Calculated properties

We ran HSE06@PBE on rutile stannic oxide (No. 136) (-1.6% biaxial strain in the (001) plane) and found that its theoretical VBM–CBM gap is 2.89 eV. As measured, unstrained SnO2 (P42/mnm) has a band gap of 3.6 eV (bulk).
When tetragonal zirconium oxide is calculated with AM05, the effective mass of electrons is 0.76 m_0.
When trigonal MgCdZn2S4 (No. 156) (-0.75% biaxial strain in the (0001) plane) is calculated with r²SCAN, the orientationally averaged effective hole mass (harmonic average) is 0.596 m_0, the E_strained − E_unstrained is 0.927 meV/atom and the mean in-plane stress (negative in compression) is -0.916 GPa.
We ran PET-OMat-S+D3(BJ) (machine-learned potential) on trigonal InGa3S4 (No. 156) and found that its Hill shear modulus is 20.57 GPa, its VRH Young's modulus is 51.01 GPa, its elastic stiffness coefficient c11 is 100.1 GPa, its elastic stiffness coefficient c12 is 28.18 GPa, its elastic stiffness coefficient c13 is 10.67 GPa and its elastic stiffness coefficient c33 is 36.58 GPa.
When orthorhombic HfGeTi2O8 (No. 25) is calculated with PBE+D3(BJ), the lattice constant a is 3.094 Å, the unit cell dimension b is 3.721 Å, the c-axis lattice parameter is 11.79 Å, the ρ_calc is 5.810 g/cm3, the mean NN distance is 1.898 Å and the shortest Hf–neighbor distance in the first coordination shell is 1.927 Å.
When orthorhombic HfTi3Si4 (No. 31) (Pmn21 order with 20% unlike pairs) is calculated with WC, the density of states N(E) averaged over approximately EF ± 0.4 eV is 0.389 states/eV per atom.
We ran r2SCAN+D3(BJ) on monoclinic SbGaSe2Te (No. 12) (+2% biaxial strain in the (100) plane) and found that its lattice constant a is 18.92 Å, its unit cell dimension b is 4.001 Å, its c-axis lattice parameter is 7.071 Å, its ρ_calc is 5.954 g/cm3, its mean NN distance is 2.704 Å and its shortest Se–neighbor distance in the first coordination shell is 2.565 Å.
We ran SevenNet-l3i5 (machine-learned potential) on PdPt3SiGe3 (Pm) (-0.8% biaxial strain in the (010) plane) and found that its volume is 16.4 Å^3/atom.
We ran PBEsol on Sr2PbTiO6 (P4mm) (+0.5% uniaxial strain along [100]) and found that its orientationally averaged effective hole mass (harmonic average) is 1.422 m_0.
When tetragonal Na3PaF8 (sodium octafluoroprotactinate(V)) (No. 139) (+1.2% uniaxial strain along [001]) is calculated with PBEsol, the total (electronic + ionic) dielectric constant is 6.9.
When 4H-barium ruthenate (+3% biaxial strain in the (0001) plane, other dimensions held) is calculated with PBEsol, the mean NN distance is 2.188 Å, the shortest O–neighbor distance in the first coordination shell is 1.999 Å and the maximum distance from O to its first-shell neighbors is 2.015 Å.
We ran PET-OMat-S+D3(BJ) (machine-learned potential) on tetragonal Zn2SSe (No. 115) (+0.8% biaxial strain in the (110) plane) and found that its volume is 21.1 Å^3/atom.